* alpha-Al$_2$O$_3$ in No. 167, N substitutional on O paired with a Ge substitutional on Al, charge +1, spin 1/2, about C1 symmetry, nucleus: Al with 5 O at 1.82 to 1.98 Å and 1 N at 2.05 Å, 2.05 Å from the atom with the most spin: HSE (remark: the isotropic part lacks core polarization) principal ²⁷Al hyperfine value (smallest in size) 0.61 MHz, principal ²⁷Al hyperfine value (middle in size) -7.21 MHz, principal ²⁷Al hyperfine value (largest in size) -7.32 MHz
* 2H-AlN, Mg substitutional on Al paired with a C substitutional on N, charge 0, spin 1, about Cs symmetry, nucleus: Al with 3 N at 1.86 to 1.90 Å and 1 C at 1.95 Å, 1.95 Å from the atom with the most spin: HSE (remark: the ground state is unsure; the isotropic part lacks core polarization) principal ²⁷Al hyperfine value (smallest in size) -22.2 MHz, principal ²⁷Al hyperfine value (middle in size) -24.6 MHz, principal ²⁷Al hyperfine value (largest in size) -25.2 MHz